Simulation summary

crystal  space group  case  theory  remark  result
third transition state in the aqueous cleavage of the Si-N bond of Si(NH2)2(OH)-NH2 (a cluster model of silicon nitride) by two HF  -  3 further explicit waters, etchant at 1 mol/L, its parts already together, associative path; at this point: Si-N breaks  B3LYP-D4/C-PCM  -  Si-N distance (bond to the leaving group) 2.935 Å; magnitude of the imaginary frequency 124 cm-1
O-deficient orthorhombic Pca2_1 HfO2 with uncompensated vacancies on 3.12% of the O sites  -  (111) film at +2% biaxial strain, Hf32O62 cell, lowest unconstrained path found for polarization reversal in 32 formula units  r2SCAN+rVV10  not checked against measurements; the saddle is unconfirmed; a path that begins at a vacancy wasn't tried  switching barrier 27.8 meV per formula unit
alpha-Al2O3  -  carbon at the oxygen position adjacent to magnesium at the aluminum position, charge 0, spin 1/2, about C1 symmetry, nucleus: Al with 6 O at 1.83 to 1.98 Å, 2.88 Å from the atom with the most spin  r2SCAN on HSE06 geometries  -  net spin on the atom (in its Voronoi cell) 0.006 electrons
BSG (Si30B8O72, B:Si = 4:15)  -  one He atom, at the minimum-energy site of one simulation cell, centre 3.28 Å from the closest atom of the guest-free glass, closest contact He···O = 3.28 Å  PBE0-D3(BJ) on r2SCAN+rVV10 geometries  not checked against measurements; the glass is a bond-switching model  solution energy (from the free gas, negative if bound) -0.05 eV
Si–O bond cleavage in SiF3-OSiH3 (a cluster model of SiO2) by OH⁻ in aqueous solution  -  1 extra explicit H2O, etchant concentration 1 mol/L, stepwise via adduct  LC-ωPBE-D3(BJ)/SMD//B3LYP-D4  this method missed its lab check; no saddle was found, so a constrained structure stands in for it; with so few waters the separated reactants lie too high, so the etchant seems too reactive  Gibbs energy of the first transition state relative to the separated reactants (Si-O forms and H transfer, 25 °C) 31.6 kJ/mol
bulk solid phase of CoO  Fm-3m  etch reaction CoO(s) + 2 CH3COOH(g) → Co(CH3COO)2(g) + H2O(g)  rev-vdW-DF2//r2SCAN+rVV10  only r2SCAN+rVV10 has a lab check's verdict; another spin state is close in energy  overall reaction energy per atom removed 0.87 eV
(2×2)-O_hcp/Ru(0001) at θ_O = 0.25  -  Co atom (bonded to N and 3 C, and to 3 Ru of the surface) of intact adsorbed Co(CO)3(NO), adsorption density 0.99 nm⁻²  RPBE ΔSCF on r2SCAN+rVV10 geometries  its lab check passed, but had no case like this; its calibration, in a metal, may not carry over; less sure for a transition metal in a compound  core-level Co 2p3/2 binding energy (from the Fermi level, calibrated to one measured line) 779.86 eV
GaN  -  aluminum at the gallium position adjacent to cadmium at the gallium position, charge -1, atom: N with 1 Al at 1.84 Å, 2 Ga at 1.90 to 1.91 Å and 1 Cd at 2.19 Å, 1.8 Å from the defect  r²SCAN  -  Bader charge of N (ground state) -1.79 e; change in the Bader charge of N (from the perfect crystal) -0.18 e
gaseous BCl(NH3)  -  name: amminechloroboron  binary-encounter-Bethe (BEB) theory on G0W0 levels//ωB97X-D3(BJ)  not checked against measurements  total electron-impact ionization cross section at 50 eV 9.36 Å²; total electron-impact ionization cross section at 70 eV 9.57 Å²; total electron-impact ionization cross section at 100 eV 9.05 Å²; total electron-impact ionization cross section at 200 eV 6.92 Å²; total electron-impact ionization cross section at 500 eV 3.95 Å²; total electron-impact ionization cross section at 1000 eV 2.37 Å²
amorphous InGaZnO4 of low density (5.24 g/cm³)  -  O atom (neighbours Ga at 1.83 Å (which has 4 O), Zn at 1.99 Å (4 O), In at 2.04 Å (5 O)), defect-free, quenched sample 7, rearranged to a lower form, 1 eV broadening, energy scale calibrated to ZnO's measured peak  LAK with a full core hole on r2SCAN geometries  not checked against measurements; a learned potential made the glass  peak cross-section of the O K-edge absorption (1st of 3 peaks) 0.93 Mb; peak cross-section of the O K-edge absorption (2nd of 3 peaks) 0.74 Mb; peak cross-section of the O K-edge absorption (3rd of 3 peaks) 0.62 Mb
wurtzite BeO  -  rhodium at the beryllium position, using elemental reference phases for the atomic chemical potentials  HSE06  a hybrid suits this metal reservoir poorly; not checked against measurements  formation energy with Fermi level at valence band top (charge -1) 13.68 eV; formation energy with Fermi level at valence band top (charge -2) 20.70 eV; formation energy with Fermi level at valence band top (charge -3) 28.46 eV
V_O–2H complex near the interface of a-HfO2 on a-Al2O3  -  0.1 Å deep in a-Al2O3, measured from interface 1  HISS  one site in one model; a nearby site is lower; a lower state of another sort isn't counted; the same calculation in HSE06 missed its lab check  transition level above valence band of amorphous HfO2 (+2/0) 4.13 eV
reaction Ir(MeCp)(chd)* + O* → Ir(MeCp)* + cyclo[CH(O)CHCH2CH2CHCH]* on Ir(211)  -  chd: 1,3-cyclohexadiene  harmonic transition-state theory on r2SCAN+rVV10//rev-vdW-DF2  the same calculation in rev-vdW-DF2 missed its lab check on barriers; an adsorbate's ring lies on the surface, and has nearly left its metal; a much lower path may exist; only an estimate, as no saddle converged  log10 of the forward rate constant in s⁻¹ (200 °C, per site at unit coverages) -18.7; log10 of the forward rate constant in s⁻¹ (300 °C, per site at unit coverages) -13.1; log10 of the forward rate constant in s⁻¹ (400 °C, per site at unit coverages) -9.2
wurtzite ZnO with Na on 16.7% of the cation sites and Y on 16.7% of the cation sites  -  stress-free, one quasi-random Zn32Na8Y8O48 cell, uniform polarization reversal through the layered hexagonal structure  LDA  the same calculation in r2SCAN+rVV10 missed its lab check; real films switch at far lower fields  intrinsic coercive field from the path's steepest slope (forward) 9.7 MV/cm; intrinsic coercive field from the path's steepest slope (backward) 8.4 MV/cm
O vacancy with 2 N in place of 2 O beside it near the interface of orthorhombic HfO2(100) on amorphous SiO2  -  in orthorhombic HfO2, 0.3 Å from interface 1  TASK  one site in one model; shallow levels aren't counted; the defect moves or rebonds away from this site; includes a wider rearrangement of the stack; a more oxidized form may be more stable  stable charge with the Fermi level at the VBM of orthorhombic HfO2 4 e; stable charge with the Fermi level at the CBM of orthorhombic HfO2 -2 e
hydroxylated bixbyite In2O3(111), OH_br density = 3.4 nm⁻² (br = bridging)  -  reaction O-SnCl3* + H2O → O-SnCl2(OH)* + HCl (co-reactant's ligand exchange; following O-H* + SnCl4 → O-SnCl3* + HCl; the grafted Sn is bonded to one O and one OH of the surface), 1.78 nm² simulation cell  r2SCAN+rVV10  -  length of the new Sn-O bond in the product 1.99 Å
solid Zr(C15H39N4Si3)(Me) (C15H39N4Si3 has SMILES C[Si](C)(C)[N-]CCN(CC[N-][Si](C)(C)C)CC[N-][Si](C)(C)C)  -  molecular crystal, space group 61 (Pbca), unit cell of 8 formula units  rev-vdW-DF2  -  mean Zr-N bond length 2.211 Å; mean Zr-C bond length 2.309 Å; shortest intermolecular H-H contact 2.16 Å; shortest intermolecular C-H contact 2.78 Å; shortest intermolecular C-C contact 3.53 Å
near-interface O vacancy plus F at the 4H-SiC(0001)/Al2O3 interface  -  depth 0.8 Å from interface 1 into amorphous Al2O3, 4H-SiC Si face (0001)  TASK  one site in one model; a metastable level in HSE06; includes a wider rearrangement of the stack; the same calculation in HSE06 missed its lab check  transition level above valence band of 4H-SiC (0/-1) 2.39 eV
interstitial H in the HfSiO4/Si(001) interface region  -  0.1 Å into the Si from interface 2, the lower (001) face of Si against HfSiO4, bonded to 1 O at charge +1, bonded to 1 Si at charge -1  TASK  one site in one model; its rebonding leaves an atom further out short of a bond; the same calculation in HSE06 missed its lab check  effective correlation energy U (charge 0) -0.27 eV
ZrHfO4  No. 7  oxygen divacancy, first O site with 2 Hf and 2 Zr neighbours (average 2.19 Å), second O site with 2 Hf and 2 Zr neighbours (average 2.19 Å), total moment 0 μB in the 0 charge state and 1 μB in the -1 state, 0 state in a metastable structure  HSE06  one charge is never the lowest (negative U); such values missed their lab check  relaxation energy (charge 0, from the geometry of charge -1) 0.71 eV; Huang Rhys factor (charge 0, from the geometry of charge -1) 17; effective phonon energy (charge 0, along the 0/-1 configuration coordinate) 31 meV; relaxation energy (charge -1, from the geometry of charge 0) 0.66 eV; Huang Rhys factor (charge -1, from the geometry of charge 0) 16; effective phonon energy (charge -1, along the 0/-1 configuration coordinate) 30 meV
adsorbate-free β-Ga2O3(010)  -  C atom (bonded to 3 F and C; C-F 1.32 to 1.41 Å, C-C 1.50 Å) of intact adsorbed hexafluoroacetylacetone (enol), adsorption density 0.73 nm⁻²  r2SCAN ΔSCF on r2SCAN+rVV10 geometries  not checked against measurements; the surface is metastable, as it has a lower form; at best metastable, as a reacted form is lower; a bond of the surface opens  initial-state part of the C 1s shift (relative to C bonded to 3 F and C in gaseous Hhfac, 1.34, 1.34, 1.34 and 1.52 Å from its heavy neighbours) 0.68 eV
dried a-SiO2 slab with a free OH coverage of 1.4 nm⁻² and strained Si exposed at the surface  -  Cl atom (bonded to Hf, and to Si of the surface; Cl-Hf 2.69 Å, Cl-surface Si 2.26 Å) of intact adsorbed HfCp2Cl2, adsorption density 0.69 nm⁻²  r2SCAN on r2SCAN+rVV10 geometries  one small patch, and a learned potential made the glass; the surface is metastable, as it has a lower form  Bader charge of Cl (ground state) -0.70 e; Bader charge of Cl (with the core hole, counting its charge) 0.00 e; adsorbate's gain of Bader electrons with the core hole (which overstates the charge transfer) 0.16
TiN(111), with a full layer of NH in the places of the next N  -  band of the symmetric Mo-O stretch of O bonded to Mo (one mode per cell) at the reacting site after the step N-H* + MoO2Cl2 → N-MoO2Cl* + HCl, 0.9 nm² cell  rev-vdW-DF2  an idealized termination; the product may have lower forms  mean length of the stretching bonds 1.723 Å
HF2⁻/NH4⁺ etching of the Ge-H bond of GeH3-H in water  -  direct mechanism with no adduct intermediate, 3 additional explicit waters, preformed etchant complex at 1 mol/L  ωB97M-V/C-PCM//B3LYP-D4  this method missed its lab check; ωB97M-V's barriers for Ge and SiGe are far above those from measured etch rates  Gibbs energy barrier at 25 °C (largest rise from the reactants or any minimum reached first) 129.7 kJ/mol; log10 of the Eyring rate per bond in s⁻¹ (25 °C, 1 mol/L of preassociated etchant) -9.9
amorphous Zr2Al2O7  -  reaction Zr-O + H2 → Zr-H + H-O of one molecule with one Zr-O bond, at one 2.21 Å bond picked as typical, with the attacked Zr bonded to 7 O, and the leaving O to 2 Al and 1 Zr at angles of 97° and 139° to the bond  PBE0-D3(BJ) on r2SCAN+rVV10 geometries  a learned potential made the glass; the attacked bond doesn't fully break; a higher saddle may lie on the way  calculated gap of the cell at Γ (at the transition state) 5.58 eV
AlGaSb2  No. 115  zinc interstitial, ordered alloy  DD-RSH-CAM  a lower state may be missing; this method missed its lab check on levels  zero phonon line (hole capture at charge 0) 0.98 eV; relaxation energy (hole capture at charge 0) 0.07 eV; emission peak if radiative (hole capture at charge 0) 0.91 eV; emission width at 300 K (hole capture at charge 0) 0.14 eV
gaseous CrO2F2  -  name: difluorodioxochromium  G0W0@ωB97X-D3(BJ)//ωB97X-D3(BJ)  not checked against measurements  binding energy of occupied level 1 (counted from the highest, with levels of like energy grouped) 13.2 eV; binding energy of occupied level 2 (counted from the highest, with levels of like energy grouped) 14.3 eV; binding energy of occupied level 3 (counted from the highest, with levels of like energy grouped) 14.5 eV; binding energy of occupied level 4 (counted from the highest, with levels of like energy grouped) 14.7 eV; binding energy of occupied level 5 (counted from the highest, with levels of like energy grouped) 15.6 eV; binding energy of occupied level 6 (counted from the highest, with levels of like energy grouped) 16.1 eV
gaseous 1,4-C6H4(NH2)2  -  name: 1,4-diaminobenzene  binary-encounter-Bethe (BEB) theory on G0W0 levels//ωB97X-D3(BJ)  not checked against measurements  total electron-impact ionization cross section at 50 eV 18.8 Å²; total electron-impact ionization cross section at 70 eV 19.8 Å²; total electron-impact ionization cross section at 100 eV 19.2 Å²; total electron-impact ionization cross section at 200 eV 15.2 Å²; total electron-impact ionization cross section at 500 eV 8.89 Å²; total electron-impact ionization cross section at 1000 eV 5.38 Å²
gas-phase dissociative electron attachment e⁻ + Ge(hmds)2 → Ge(hmds)⁻ + hmds  -  hmds: bis(trimethylsilyl)amido  ωB97M-V//ωB97X-D3(BJ)  not checked against measurements  thermochemical threshold energy at 0 K 2.82 eV
gaseous WO(NH2)F3  -  -  ωB97X-D3(BJ)  -  dipole moment 2.83 D
diamond(111) with each outermost C atom bearing one H  -  ordered monolayer of the alkyne C20H38 (C-H* + R-C≡CH → C-CH=CHR*, R = octadecyl), 4.56 molecules/nm², 1 per cell  rev-vdW-DF2  this kind of calculation missed its lab check; such changes were mostly too negative  change in work function on coating (the step in the vacuum level, with no band bending) -0.51 eV
a-Al2SiO5  -  one Kr atom, at one cell's bottleneck, in a ring of 3 Al, 4 Si and 7 O atoms, centred 0.95 Å from the nearest atom of the undisturbed glass, closest contact Kr to Al 2.56 Å  PBE0-D3(BJ) on r2SCAN+rVV10 geometries  not checked against measurements; a learned potential made the glass; bonds of the glass change  barrier to permeation (highest point of the easiest path through the glass, relative to the free gas) 3.12 eV; barrier to diffusion (highest point of the easiest path through the glass, relative to the lowest site) 3.31 eV